Calculated properties

crystal & space group & theory & remark & volume [Å³ per atom] \\
\hline
Mn2Ta2O7 & C2/m & DFT-PBEsol & not the ground state & 14.0 \\